* ordered W0.5Mo0.5O3 [Imma], +1% uniaxial strain along [010]: DFT (PBEsol) energy relative to the unstrained cell 1.833 meV/atom, uniaxial stress, positive in tension 4.651 GPa
* BaFCl [P4/nmm], +0.75% biaxial strain in the (001) plane: MACE-MPA-0+D3(BJ) (machine-learned potential) energy relative to the unstrained cell 0.483 meV/atom, mean in-plane stress, positive in tension 0.429 GPa
* TiMo [Cmmm], +3% uniaxial strain along [001]: MACE-MPA-0 (machine-learned potential) energy relative to the unstrained cell 7.573 meV/atom, uniaxial stress, positive in tension 5.047 GPa
* TiGeO4 [Cmmm], +1% biaxial strain in the (010) plane, other dimensions held: rigid-ion Morse (force field) energy relative to the unstrained cell 4.062 meV/atom, mean in-plane stress, positive in tension 6.395 GPa
* strontium hafnium oxide (SrHfO3) [Cmcm], +1% uniaxial strain along [100], other dimensions held: MACE-MPA-0 (machine-learned potential) energy relative to the unstrained cell 1.214 meV/atom, uniaxial stress, positive in tension 2.755 GPa
* In5GaN6 [P3m1], -1% uniaxial strain along [0001]: PET-MAD-S 1.6 (machine-learned potential) energy relative to the unstrained cell 0.886 meV/atom, uniaxial stress, positive in tension -1.918 GPa
* Al6MoO12 [R-3], +3.38% shear strain between [11-20] and [1-100]: r2SCAN meta-GGA energy relative to the unstrained cell 4.336 meV/atom, shear stress 4.565 GPa
* Mn2InB2 [Cmmm], +5.4% shear strain between [001] and [100]: PET-OMat-S (machine-learned potential) energy relative to the unstrained cell 10.73 meV/atom, shear stress 5.991 GPa